DFT results

r2SCAN meta-GGA run on MnTi2O4 [Fd-3m] (remark: the magnetic order is undecided) finished: highest magnetic moment on any atom = 3.86 μB, net magnetization = 0.45 T, unsigned degree of spin polarisation at E_F = 93 %
r2SCAN meta-GGA run on Gd2Co3Be [R-3m] finished: highest magnetic moment on any atom = 7.30 μB, net magnetization = 1.36 T, unsigned degree of spin polarisation at E_F = 2 %
r2SCAN+U run on Mn4NCl5 [I-4] finished: highest magnetic moment on any atom = 3.92 μB, net magnetization = 0.00 T, energy of the lowest non-ferromagnetic order relative to the ferromagnetic state = -72 meV per magnetic atom
r2SCAN+U run on Tl2MnVCl6 [R-3, no. 148] finished: highest magnetic moment on any atom = 4.49 μB, net magnetization = 0.37 T, energy of the lowest non-ferromagnetic order relative to the ferromagnetic state = 2 meV per magnetic atom
r2SCAN meta-GGA run on Rb2AgF6 [I4/mmm, no. 139] finished: highest magnetic moment on any atom = 0.37 μB, net magnetization = 0.00 T, energy of the lowest non-ferromagnetic order relative to the ferromagnetic state = -1 meV per magnetic atom
r2SCAN+U+rVV10 run on szmikite (MnSO4·H2O) finished: highest magnetic moment on any atom = 4.25 μB, net magnetization = 0.00 T, energy of the lowest non-ferromagnetic order relative to the ferromagnetic state = -7 meV per magnetic atom
DFT (PBE) run on rhombohedral HgMnO3 finished: highest magnetic moment on any atom = 2.36 μB, net magnetization = 0.00 T, energy of the lowest non-ferromagnetic order relative to the ferromagnetic state = -32 meV per magnetic atom
r2SCAN+U run on Sr5La2V2O11 [I4/mmm, no. 139] finished: highest magnetic moment on any atom = 1.39 μB, net magnetization = 0.00 T, energy of the lowest non-ferromagnetic order relative to the ferromagnetic state = -29 meV per magnetic atom